Simulation summary

r²SCAN predicts that y-yttrium disilicate has a dω/dP of the highest-frequency phonon of 4.9 cm-1/GPa, a Gruneisen parameter of the highest phonon mode of 0.53, a minimum mode Grüneisen parameter for frequencies at or above 50 cm-1 of -0.5 and a bulk modulus (K) of 114 GPa. Experimentally, Y2Si2O7 (γ, P21/c) has a bulk modulus of 112 GPa (ceramic).
r²SCAN gives BaZn3Sn4O12 (Im-3) a specific heat at constant volume at 298 K of 0.394 J/(g K).
r²SCAN predicts that ZnCdS$_{2}$ (Pmc2$_{1}$, No. 26) has a mean linear CTE at 300 K of 6.3 10⁻⁶/K, a linear thermal expansivity α averaged over the range 300–1000 K of 7.1 10⁻⁶/K, a mean linear CTE at 300 K (full QHA) of 6.5 10⁻⁶/K, an average Gruneisen parameter at 300 K of 0.75, a thermal pressure coefficient γ$_{V}$ at 300 K of 1.3 MPa/K and a ΔV$_{ZP}$/V$_{static}$ of 0.48 % of volume.
r²SCAN predicts that B-tantalum pentoxide has a linear thermal expansion coefficient α$_{a}$ at 300 K of 3.9 10⁻⁶/K, an axial thermal expansivity (1/b)(db/dT) at 300 K of 2.7 10⁻⁶/K and a linear thermal expansion coefficient along the c axis at 300 K of 1.5 10⁻⁶/K. In the lab, Ta2O5 (phase not stated) shows a linear thermal expansion coefficient of 0.55 10⁻⁶/K.
r²SCAN gives Sr2GdNbO6 (P21/c) (at 300 K) a lattice heat conductivity of 2.4 W m-1 K-1, an isotopically pure κ$_{ph}$ of 2.4 W m-1 K-1, a phonon thermal conductivity κ$_{ph}$ in grains of size 100 nm of 2.0 W m-1 K-1, a lattice thermal diffusivity of 1.0 mm²/s, a C$_{V}$ per unit volume of 2.39 MJ/(m³ K) and a heat-capacity-weighted anharmonic linewidth-to-frequency ratio in percent of 3.8.
r²SCAN gives barium sulfite (Pm, No. 6) a maximum Pockels coefficient r$_{max}$ of 1.99 pm/V, a maximum n³r of 9.83 pm/V and a largest n³r divided by the dielectric constant along the field of 1.23 pm/V.
HSE06 + SOC predicts that TiZrBa$_{2}$S$_{6}$ (R$\bar{3}$m, No. 166) has a Seebeck coefficient along a at zero doping and T = 600 K of -139 μV/K, a Seebeck coefficient along a at zero doping and T = 900 K of -85 μV/K, an intrinsic S$_{cc}$(600 K) of -464 μV/K and an intrinsic S$_{cc}$(900 K) of -322 μV/K.
HSE06 + SOC predicts that conduction electrons in antiperovskite InNi$_{3}$N has a thermopower S with 1e+18 carriers/cm³ at 600 K of 15 μV/K, a thermopower S with 1e+19 carriers/cm³ at 600 K of 15 μV/K, a thermopower S with 1e+20 carriers/cm³ at 600 K of 15 μV/K and a thermopower S with 1e+21 carriers/cm³ at 600 K of 12 μV/K.